Computed values

Calculations on GeAsSe [C2/m] with r2SCAN+rVV10 yield an E_exfol of 21.7 meV/Å^2, a per-atom exfoliation energy of 94 meV/atom, an ionisation energy of the monolayer of 4.91 eV and a 1L electron affinity of 4.06 eV.
With DFT-r2SCAN, we obtain for the (011) surface of TaNb4C5 [Immm] (ending in Nb over C, Nb, C, Nb, C and Nb and, on the other side, ending in C over Ta) an average surface energy of the two slab faces of 2.40 J m-2 and a tensile surface stress averaged over both faces and all in-plane directions of 1.2 N/m.